O vacancy near the amorphous La$_2$O$_3$/amorphous SiO$_2$ interface, z = 2.4 Å into a-La$_2$O$_3$ (z = 0 at interface 1), bonding neighbors: 3 La
functional: HISS
remark: one site in one model; the glass itself may hold the carrier; the same calculation in HSE06 missed its lab check
ε(+1/0) − E$_{VBM}$, a-La$_2$O$_3$: 4.38 eV
ε(0/-1) − E$_{VBM}$, a-La$_2$O$_3$: 4.86 eV